Computed values

compound  space group  case  functional  result
Ca3LaSi8 (calcium lanthanum silicide)  P-4m2  O_i^{0} defect, 24-atom cell  PW91  average DOS within approximately ±0.4 eV of the Fermi level 0.289 states/eV per atom
zinc-blende InSb  F-43m  neutral Sb-on-In antisite, 32-atom cell  DFT (PBE)  mean radial shift ⟨Δr⟩ of the defect's first neighbours (negative if inward) 0.079 Å; largest displacement of a host atom 0.079 Å